Computed values

## initially bare cubic TaN(100), then modified (N replaced by O: 1.3 per nm²), recoil ejection of O from the surface, outermost O atom with 1 O-Ta bond to the surface, 9.049 eV recoil along the outward surface normal, 0.77 nm² cell, 0 K, single trajectory
r2SCAN molecular dynamics results
magnetization integrated over the atomic spheres of the O at 5.51 fs: 0.00 μB
magnetization integrated over the atomic spheres of the O at 12.94 fs: 0.91 μB
magnetization integrated over the atomic spheres of the O at 23.48 fs: 1.15 μB
magnetization integrated over the atomic spheres of the O at 35.14 fs: 1.26 μB
magnetization integrated over the atomic spheres of the O at 51.83 fs: 1.30 μB

## reconstructed clean β-Ga2O3(010), recoil ejection of O from the surface, initial kinetic energy 9.37 eV on the highest O atom (O-Ga bonds to the surface: 2), velocity 25° from the outward normal at a random open azimuth, 1.37 nm² cell, 0 K, one trajectory
r2SCAN molecular dynamics results
magnetization integrated over the atomic spheres of the O at 6.11 fs: 0.00 μB
magnetization integrated over the atomic spheres of the O at 11.99 fs: 0.53 μB
magnetization integrated over the atomic spheres of the O at 18.6 fs: 0.71 μB
magnetization integrated over the atomic spheres of the O at 28.5 fs: 1.10 μB
magnetization integrated over the atomic spheres of the O at 39.74 fs: 1.26 μB
magnetization integrated over the atomic spheres of the O at 53.99 fs: 1.40 μB

## fluorinated bixbyite In2O3(111), with 10.1 F per nm², recoil ejection of O from the surface, kick along the outward normal to the O atom, which has 4 O-In bonds to the surface and lies 2.36 Å below the highest atom, 1.78 nm² cell at 0 K, one trajectory after a recoil of 8.522 eV
r2SCAN molecular dynamics results
magnetization integrated over the atomic spheres of the O at 66.39 fs: 1.49 μB
magnetization integrated over the atomic spheres of the O at 84.39 fs: 1.55 μB

## bare buckled-dimer Ge(100)-p(2×2) + O (0.8 nm⁻²), recoil ejection of O from the surface, 1.28 nm² slab at 0 K, outermost O with 2 bonds to substrate Ge, launched at 7.036 eV along the outward normal, single run
r2SCAN molecular dynamics results
magnetization integrated over the atomic spheres of the O at 5.98 fs: 0.00 μB
magnetization integrated over the atomic spheres of the O at 12.84 fs: 0.00 μB
magnetization integrated over the atomic spheres of the O at 20.2 fs: 0.58 μB
magnetization integrated over the atomic spheres of the O at 32.3 fs: 1.25 μB
magnetization integrated over the atomic spheres of the O at 47.17 fs: 1.37 μB
magnetization integrated over the atomic spheres of the O at 64.37 fs: 1.40 μB